Mn3Co4Ge (space group P4/mmm) was studied in PBEsol (remark: doubtful: it relaxed to a cell whose proportions differ from the given one's by over 8%), where its average DOS within approximately ±0.4 eV of the Fermi level equals 0.664 states/eV per atom, its spin polarization P close to the Fermi level equals 72.68 %, its maximum local spin moment equals 2.893 Bohr magnetons and its configurational energy (I4/mmm ordering taken as zero) equals 33.90 meV per atom. Co4Ge2Si2Ta3 (space group Immm, orthorhombic) was studied in r2SCAN+rVV10, where its average DOS within approximately ±0.4 eV of the Fermi level equals 0.466 states/eV per atom. AlO5Ti2 (space group Cmcm, orthorhombic) was studied in LDA, where its average DOS within approximately ±0.4 eV of the Fermi level equals 0.451 states/eV per atom. Within PBEsol, HfN4VZr2 (space group Cm, monoclinic) (-1.5% [100] uniaxial strain) is found to have an average DOS within approximately ±0.4 eV of the Fermi level of 0.402 states/eV per atom, a maximum local spin moment of 0.919 Bohr magnetons, a total energy per atom referenced to zero strain of 3.047 meV per atom and a uniaxial stress (tension positive) of -5.664 GPa. Within PBEsol+SOC, Co4Pt (space group I4/m) (spins parallel) is found to have an average DOS within approximately ±0.4 eV of the Fermi level of 1.197 states/eV per atom, a maximum local spin moment of 1.627 Bohr magnetons and a max. abs. orbital moment on a single atom of 0.067 Bohr magnetons. La6HfNbBi10 (space group P-31m) was studied in WC, where its average DOS within approximately ±0.4 eV of the Fermi level equals 0.515 states/eV per atom. Within GFN1-xTB (tight binding), CGe13Si2 (space group P3m1) (-1% biaxial strain in the (0001) plane) is found to have an average DOS within approximately ±0.4 eV of the Fermi level of 0.131 states/eV per atom, a total energy per atom referenced to zero strain of 2.314 meV per atom and a ⟨σ∥⟩ (tension positive) of -1.676 GPa. MnTe2 (space group C2/m, monoclinic) was studied in rev-vdW-DF2, where its average DOS within approximately ±0.4 eV of the Fermi level equals 0.735 states/eV per atom, its spin polarization P close to the Fermi level equals -15.70 % and its maximum local spin moment equals 2.983 Bohr magnetons. Experiment gives MnTe2 (pyrite, Pa-3) an ordered moment of 5 μB (for Mn). FePt5 (space group Cmmm, orthorhombic) (opposite spins on successive (010) layers) was studied in PBEsol, where its average DOS within approximately ±0.4 eV of the Fermi level equals 1.037 states/eV per atom, its maximum local spin moment equals 3.206 Bohr magnetons and its ΔE relative to the FM-initialized calculation equals -0.06 meV per Fe atom. Within TASK, B2Fe5Pd (space group Immm, orthorhombic) (FM spin arrangement) is found to have an average DOS within approximately ±0.4 eV of the Fermi level of 0.526 states/eV per atom, a spin polarization P close to the Fermi level of -43.11 % and a maximum local spin moment of 2.778 Bohr magnetons. NbPtAg3Pd (space group P1) was studied in HSE06, where its average DOS within approximately ±0.4 eV of the Fermi level equals 0.483 states/eV per atom. Within MVS, BaMoO6W (space group P-31m, trigonal) is found to have an average DOS within approximately ±0.4 eV of the Fermi level of 0.452 states/eV per atom and a maximum local spin moment of 1.166 Bohr magnetons. CoFe3Ni4 (space group I4/mmm, tetragonal) (keeping the CoPt4Fe3 lattice) was studied in rev-vdW-DF2 (remark: doubtful), where its average DOS within approximately ±0.4 eV of the Fermi level equals 1.036 states/eV per atom, its spin polarization P close to the Fermi level equals -65.42 % and its maximum local spin moment equals 2.901 Bohr magnetons. Ge3NiY2 (space group P6/mmm, hexagonal) (+3% (11-20) biaxial strain) was studied in r²SCAN, where its average DOS within approximately ±0.4 eV of the Fermi level equals 0.367 states/eV per atom, its total energy per atom referenced to zero strain equals 19.67 meV per atom and its ⟨σ∥⟩ (tension positive) equals 5.225 GPa. Within r2SCAN+D3(BJ), ordered Zr0.2Ti0.8Se2 (space group P-3m1, trigonal) (pressure: 1 GPa) is found to have an average DOS within approximately ±0.4 eV of the Fermi level of 0.296 states/eV per atom. orthorhombic NiSiTi (+1% [100] uniaxial strain) was studied in PBEsol, where its average DOS within approximately ±0.4 eV of the Fermi level equals 0.532 states/eV per atom, its total energy per atom referenced to zero strain equals 0.857 meV per atom and its uniaxial stress (tension positive) equals 2.342 GPa. Within LDA, InSb (space group Pmna, orthorhombic) (+3% uniaxial deformation along [001], cell otherwise fixed) is found to have an average DOS within approximately ±0.4 eV of the Fermi level of 0.552 states/eV per atom. Within PBEsol, Ba3Ge3Pb2SbSr3 (space group C2, monoclinic) is found to have an average DOS within approximately ±0.4 eV of the Fermi level of 0.544 states/eV per atom. TiSn2Te6 (space group R-3) (R3 order with 67% unlike pairs) was studied in rev-vdW-DF2 (remark: doubtful: it relaxed to a cell whose proportions differ from the given one's by over 8%), where its average DOS within approximately ±0.4 eV of the Fermi level equals 0.701 states/eV per atom and its energy per atom referenced to the R-3-ordered phase with 67% unlike pairs equals 1.493 meV per atom. VTi5C6 (space group C2/m) (+1.5% biaxial strain in the (100) plane, other dimensions held) was studied in r²SCAN, where its average DOS within approximately ±0.4 eV of the Fermi level equals 0.248 states/eV per atom, its total energy per atom referenced to zero strain equals 8.887 meV per atom and its ⟨σ∥⟩ (tension positive) equals 9.522 GPa. Co3W (space group R-3m, rhombohedral) (keeping the NbCo3 lattice) was studied in r²SCAN, where its average DOS within approximately ±0.4 eV of the Fermi level equals 0.614 states/eV per atom, its spin polarization P close to the Fermi level equals -8.25 % and its maximum local spin moment equals 0.916 Bohr magnetons. Within rev-vdW-DF2, AsCaRh (space group P2_13, cubic) is found to have an average DOS within approximately ±0.4 eV of the Fermi level of 0.355 states/eV per atom. Ge5PbSn6 (space group P3m1, trigonal) was studied in vdW-DF-cx, where its average DOS within approximately ±0.4 eV of the Fermi level equals 0.223 states/eV per atom. Within r2SCAN+rVV10, Co6IrPt5 (space group Cmmm, orthorhombic) is found to have an average DOS within approximately ±0.4 eV of the Fermi level of 0.838 states/eV per atom, a spin polarization P close to the Fermi level of -57.48 % and a maximum local spin moment of 2.194 Bohr magnetons.